First-principles data

- cubic carbon (C) (Fd-3m, No. 227), V_C–N_C center, charge -1, spin 1, about C3v symmetry, nucleus: C with 4 C at 1.53 to 1.55 Å, 2.44 Å from the atom with the most spin, mean of 3 alike: DFT-HSE06 ¹³C hyperfine A-tensor eigenvalue closest to zero 11.8 MHz, middle principal component of the carbon-13 HFC tensor (ordered by magnitude) 12.0 MHz, principal ¹³C hyperfine coupling constant of largest magnitude 17.2 MHz, core polarisation term of the ¹³C isotropic HFCC -1.60 MHz